First-principles data

Within PBEsol, the solute In on the (111) surface of Rh in Fm-3m (unreconstructed, with the B step (close-packed, with a triangular microfacet), on the vicinal (332) surface with terraces 12.3 Å wide, one In per 8.0 Å of step, with In attached to the step as an adatom) is found to have a height relative to the unrelaxed step edge of 0.06 Å, a lateral position relative to the bulk-terminated step edge (lower-terrace side positive) of 2.31 Å and a minimum In-Rh distance of 2.73 Å.